First-principles data

compound	system	method	remark	result
a shorted capacitor of polar (Pca21) ZrO2 (001) between CoAl(110) electrodes	8 cation planes thick, CsCl-type CoAl strained to fit the film, abrupt single-domain model, polarization counted from cubic fluorite	PBEsol on r²SCAN+rVV10 geometries	the same calculation in HSE06 missed its lab check; the electrode is strained by up to 6.5%; sensitive to spin	Φn (P pointing away from the interface) 0.91 eV; EC − EF at the interface that the polarisation points towards 1.96 eV; p-type Schottky barrier with polarisation pointing towards the interface 1.89 eV
a shorted capacitor of polar (Pca21) Hf0.5Zr0.5O2 (111) between Ru(0001) electrodes	6 cation planes thick, ordered alloy, hcp Ru strained to fit the film, abrupt single-domain model, polarization counted from cubic fluorite, with Al in place of the metal of the electrode's first plane at its top interface, polarized toward the top interface	PBEsol on r²SCAN+rVV10 geometries	the same calculation in HSE06 missed its lab check	Φn (P pointing away from the interface) 1.47 eV; EC − EF at the interface that the polarisation points towards 1.15 eV; hole barrier height for polarization directed away from the interface 2.54 eV; p-type Schottky barrier with polarisation pointing towards the interface 2.86 eV
orthorhombic (Pca2_1) ZrO2(001) ferroelectric capacitor with Zr-terminated ZrN(111) electrodes at zero bias	8-cation-layer film, NaCl-type ZrN coherently strained to it, single domain, atomically abrupt interfaces, cubic fluorite as the polarization reference	HSE06 band edges on the r²SCAN+rVV10 line-up	this method missed its lab check; the electrode is strained by up to 6.2%; a band edge is near the Fermi level in r2SCAN+rVV10, so carriers may spill into the film; electrons in the film probably pin an interface's barrier	EC − EF at the interface that the polarisation points towards 0.57 eV
orthorhombic (Pca2_1) Hf0.5Zr0.5O2(001) ferroelectric capacitor with Ti-terminated TiN(111) electrodes at zero bias	8 cation planes thick, ordered alloy, rock-salt TiN strained to fit the film, single domain, polarization counted from cubic fluorite, with Al in place of all the outermost cations and 1/2 O removed for each outermost cation at its top interface, polarized toward the top interface	HSE06 band edges on the r²SCAN+rVV10 line-up	this method missed its lab check; an interface reacted	Φn (P pointing away from the interface) 1.31 eV; EC − EF at the interface that the polarisation points towards 0.98 eV; hole barrier height for polarization directed away from the interface 4.44 eV; p-type Schottky barrier with polarisation pointing towards the interface 4.77 eV
MFM capacitor at V = 0 (film: Pca21 Hf0.5Zr0.5O2 (001), both electrodes: Cr (110))	film: 8 cation layers, ordered alloy, single domain, electrodes: BCC Cr strained to film, interfaces: abrupt, polarization reference: cubic fluorite	PBEsol with a finer k-mesh on r²SCAN+rVV10 geometries	the same calculation in HSE06 missed its lab check; the electrode is strained by up to 5.4%	Φn (P pointing away from the interface) 1.40 eV; EC − EF at the interface that the polarisation points towards 1.69 eV; hole barrier height for polarization directed away from the interface 2.65 eV; p-type Schottky barrier with polarisation pointing towards the interface 2.36 eV
a shorted capacitor of polar (Pca21) ZrO2 (001) between B-ended ZrB2(0001) electrodes	8 cation planes thick, AlB2-type ZrB2 strained to fit the film, abrupt single-domain model, polarization counted from cubic fluorite	PBEsol on r²SCAN+rVV10 geometries	the same calculation in HSE06 missed its lab check	EC − EF at the interface that the polarisation points towards 1.82 eV; p-type Schottky barrier with polarisation pointing towards the interface 2.07 eV
MFM capacitor at V = 0 (film: Pca21 ZrO2 (001), both electrodes: Ta (110))	single-domain ferroelectric 8 cation planes thick, misfit taken up by straining bcc Ta, abrupt interfaces, taking P = 0 for cubic fluorite	RPBE on r²SCAN+rVV10 geometries	the same calculation in HSE06 missed its lab check	Φn (P pointing away from the interface) 0.81 eV; EC − EF at the interface that the polarisation points towards 1.26 eV
a shorted capacitor of wurtzite ZnO (0001) between Co(0001) electrodes	8 cation planes thick, hcp Co strained to fit the film, abrupt single-domain model	r²SCAN+rVV10	the same calculation in HSE06 missed its lab check; an electrode reconstructed; carriers spilled into the film in r2SCAN+rVV10, so barriers and fields reflect a pinned band edge, not the interface	Φn (P pointing away from the interface) -0.76 eV; EC − EF at the interface that the polarisation points towards 0.24 eV; hole barrier height for polarization directed away from the interface 1.94 eV; p-type Schottky barrier with polarisation pointing towards the interface 0.94 eV